r²SCAN + transition-state theory with r²SCAN vibrations gives Si vacancy in Pt2Si (space group I4/mmm) (remark: this method missed its lab check on diffusion in compounds; a lower path may exist) a log10 D_defect (cm²/s) at 300 °C, in-plane (⊥ c) of -27.1.
r²SCAN + transition-state theory with r²SCAN vibrations predicts that Al_Zr-V_Zr pair in orthorhombic AlZr (space group Cmcm, #63) (remark: this method missed its lab check on diffusion in compounds; its lowest form is Al vacancy plus 2 × Al on Zr's site; a lower path may exist; uses lower magnetic states in which it wasn't relaxed) has a log10 Dd ∥ b (defect diffusivity in cm²/s, T = 300 °C) of -20.7.
RPBE + transition-state theory with r²SCAN vibrations gives the silicon monovacancy on the mixed osmium–silicon termination of CsCl-type OsSi(110) (bulk-truncated surface) (remark: the same calculation in r2SCAN missed its lab check on pure metals' adatoms; this ideal face wouldn't be stable in equilibrium) a log10 of the [001]-direction defect diffusion coefficient in cm²/s at 300 °C of -6.7, a log10 of the surface mass-transport diffusivity δD (cm³/s) at 100 °C along [001], stoichiometric crystal of -47.0, a log10 of the surface mass-transport diffusivity δD (cm³/s) at 300 °C along [001], stoichiometric crystal of -33.9 and a log10 of the surface mass-transport diffusivity δD (cm³/s) at 400 °C along [001], stoichiometric crystal of -30.3.
RPBE + transition-state theory with r²SCAN vibrations predicts that Rh–Si vacancy pair in orthorhombic rhodium silicide (space group Pnma, #62) (remark: the same calculation in r2SCAN missed its lab check on diffusion in compounds; a lower path may exist) has a log10 Dd ∥ b (defect diffusivity in cm²/s, T = 300 °C) of -13.4.